First-principles data

1. Pt3Ni5Si4 [P3m1], +0.75% biaxial strain in the (10-10) plane: DFT-PBEsol c-axis length 11.25 Å, crystallographic density Dx 11.09 g/cm³, average nearest-neighbor distance 2.336 Å, smallest first-neighbour distance of silicon 2.248 Å, first-shell Si bond distance (max.) 2.977 Å, perpendicular strain ε⊥ along the (10-10) normal -0.797 %